DFT results

The (0 0 1) surface of monoclinic Mg2Au9 [C2/m, no. 12] (film thickness 6.2 Å) was studied in PBEsol, where its surface energy equals 1.28 J m⁻².

Sc substituting for Hf (site 2 of 3) in Hf5Ru6Sn [Immm] (20% Sc) was studied in WC, where its density of electronic states g(E) within roughly 0.4 eV on either side of the Fermi level equals 0.316 states/eV per atom.

Pd_Pt in orthorhombic Pt2Cu5Ge [Pbam, no. 55] (substituted fraction x = 1/8) was studied in HISS, where its density of electronic states g(E) within roughly 0.4 eV on either side of the Fermi level equals 0.221 states/eV per atom.

A neutral As-on-P antisite (site 3 of 4) in InGa5P4As2 [Cm] (36-atom cell) was studied in r2SCANh, where its computed maximum gap around the Fermi energy equals 1.791 eV and its computed energy gap between occupied and unoccupied states equals 1.791 eV.

Within PBEsol, the (1 0 0) surface of tetragonal Co3Si [I4/mmm, no. 139] (film thickness 5.3 Å) is found to have a net spin moment of 0.80 μB per atom.

Within PBEsol+DMFT, the (001) surface of NiBi2O6 [P42/mnm] (19.5 Å film) is found to have a largest local d moment surviving at long times in the paramagnet of 1.553 μB, a largest instantaneous d-electron local moment of 1.712 μB and a quasiparticle mass enhancement of 2.209.

The (0 1 0) surface of monoclinic MgAg2SiSSe3 [Cm, no. 8] (film thickness 12.2 Å) was studied in HSE06, where its computed Eg (direct) equals 2.333 eV.

Within r2SCAN, orthorhombic Nb3Co8Al [Pmmm, no. 47] (remark: doubtful) is found to have a cell volume per atom of 12.2 Å³/atom.